* Ti2MoNi (No. 225), fixed Ti2MoAl cell: LAK net moment 0.1 μB/atom
* ordered HgSe0.5S0.5 (No. 1): r²SCAN+D3(BJ) density 8.394 g/cm³, mean distance to the nearest neighbour 2.436 Å, lattice constant a 4.260 Å, lattice constant b 7.375 Å, lattice constant c 10.56 Å, mean distance from Se to its 2 nearest neighbours 2.499 Å
* MoVN2 (No. 174): GGA-PBEsol volume 9 Å³/atom
* TiCo4Ga (No. 216), fixed LuCo4Ga cell: mBEEF (remark: doubtful) density of states within about 0.2 eV of the Fermi level 1.000 states/eV per atom, spin polarisation near the Fermi level -49.10 %, largest spin moment on one atom 1.594 μB
* ordered SrRu2GeAs0.5P0.5 (No. 38), (100) biaxial strain, ε = +2%: MGGAC (remark: doubtful) density of states within about 0.2 eV of the Fermi level 0.440 states/eV per atom
* In4TeN3 (No. 221): MS-B86bl volume 18 Å³/atom
* Co3Si (No. 221), (111) biaxial strain, ε = +1.5%: SevenNet-l3i5 (machine-learned potential) lowest optical phonon at the zone centre (negative if imaginary) 149.3 cm⁻¹
* CaSb2HfO6 (No. 146): MACE-MPA-0 (machine-learned potential) shear modulus (Hill average) 24.18 GPa, Young's modulus (Hill average) 62.11 GPa, elastic constant C11 114.3 GPa, elastic constant C12 57.44 GPa, elastic constant C13 15.20 GPa, elastic constant C33 63.88 GPa
* CaCdRuZn3 (R3m): HSE volume 18 Å³/atom
* SrNiSeO6 (No. 149): HSE calculated band gap 3.1 eV
* CsNaTeBr4Cl2 (No. 5): GGA-PBEsol (remark: without LO-TO splitting) top optical phonon 248 cm-1
* BaPdZn2Ga (No. 44), at 2 gigapascals: HSE density of states within about 0.2 eV of the Fermi level 0.429 states/eV per atom
* tetragonal barium tungsten oxide, (001) biaxial strain, ε = -2%: DSH calculated smallest direct gap 8.213 eV
* Ti2MoCu6 (No. 191): GGA-PBEsol (remark: without LO-TO splitting) top optical phonon 270 cm-1
* Mn2Fe2PdNi (No. 10): GGA-PBEsol (remark: doubtful) lowest optical phonon at the zone centre (negative if imaginary) 103.4 cm⁻¹
* Ti2TaMo3 (No. 10): GGA-PBEsol lowest optical phonon at the zone centre (negative if imaginary) 94.18 cm⁻¹, electron-phonon coupling constant λ 0.794, electrons' mean free path at 300 K 3.355 nm
* HfNiBi (No. 216), (110) biaxial strain, ε = +1.5%: GGA-PBEsol volume 20 Å³/atom
* NaLiSe (F-43m): B3PW91 calculated smallest direct gap 3.850 eV
* AlBP2 (No. 115): HSE density 2.636 g/cm³, mean distance to the nearest neighbour 2.141 Å, lattice constant a 3.483 Å, lattice constant c 10.36 Å, mean distance from the P site to its 4 nearest neighbours 2.177 Å
* L12 titanium trialuminide, under +1.5% shear between [110] and [001]: GGA-PBEsol (remark: without LO-TO splitting) top optical phonon 356 cm-1
* ordered In0.25Ga0.75Te0.5S0.5 (No. 156), at 1.5 gigapascals: r²SCAN+D3(BJ) (remark: without LO-TO splitting) top optical phonon 312 cm-1
* HfMo2PtS8 (No. 12): GGA-PBEsol elastic Debye temperature 264.5 K
* Sc4AsS4 (No. 87): GGA-PBEsol elastic constant C33 204.9 GPa, elastic constant C44 41.99 GPa, Poisson's ratio (Hill average) 0.230, longitudinal speed of sound in a polycrystal 6.429 km/s, transverse speed of sound in a polycrystal 3.808 km/s, elastic Debye temperature 467.2 K
* ordered Mg0.4Zn0.6S0.8Se0.2 (No. 119): GGA-PBEsol mean electronic relative permittivity 5.398, mean lattice thermal conductivity at 300 K 11.62 W/(m K), lattice thermal conductivity across the c axis at 300 K 14.08 W/(m K), mean lattice thermal conductivity at 300 K with a single isotope of each element 12.21 W/(m K), long-wavelength refractive index (mean over directions) 2.323, birefringence (extraordinary less ordinary index) -0.036